arsenopyrite (iron arsenic sulfide) | r2SCAN with HSE06 band edges | p type limit above valence band 0.19 eV | n type limit below conduction band 0.18 eV
TbHo3S6 in P21/m | r2SCAN with HSE06 band edges | p type limit above valence band -0.12 eV | n type limit below conduction band -0.98 eV
Cd3ZnS4 in P-43m | r2SCAN with HSE06 band edges | p type limit above valence band 0.03 eV | n type limit below conduction band -0.73 eV
PbUO4 in Pbcm | r2SCAN with HSE06 band edges (remark: only lower bounds) | p type limit above valence band 0.80 eV | n type limit below conduction band 0.50 eV
Cu2GeSe3 (copper germanium selenide) in #9 | r2SCAN with HSE06 band edges | p type limit above valence band -0.67 eV | n type limit below conduction band -0.07 eV
AgMgAsO4 in #82 | r2SCAN with HSE06 band edges (remark: only lower bounds) | p type limit above valence band 1.43 eV | n type limit below conduction band 0.99 eV
K4BeP2 in R-3m | r2SCAN+rVV10 with HSE06 band edges | p type limit above valence band 0.91 eV | n type limit below conduction band -0.65 eV
2H ε-gallium selenide | r2SCAN+rVV10 with HSE06 band edges | p type limit above valence band -0.62 eV | n type limit below conduction band -0.22 eV
Ca3Al2P4 in #15 | r2SCAN with HSE06 band edges | p type limit above valence band -0.20 eV | n type limit below conduction band -0.15 eV
Ca2CuZn2P3 in P63/mmc | r2SCAN with HSE06 band edges | p type limit above valence band -0.65 eV | n type limit below conduction band 0.39 eV
pabstite (BaSnSi3O9) | r2SCAN with HSE06 band edges (remark: only lower bounds) | p type limit above valence band 1.06 eV | n type limit below conduction band 0.60 eV
BiCuPtS3 in P212121 | r2SCAN with HSE06 band edges | p type limit above valence band -0.39 eV | n type limit below conduction band -0.13 eV